Al<sub>2</sub>Cu<sub>4</sub>Y [I4/mmm, tetragonal], gold-on-copper substitution, 1 out of 16
functional: r²SCAN
ΔE<sub>sub</sub>: -0.53 eV